{"formula": "Tl4Ru4O13", "sg": "F-43m", "case": "neutral O vacancy", "xc": "r2SCAN", "total magnetic moment change ΔM upon vacancy formation [Bohr magnetons]": 0.00}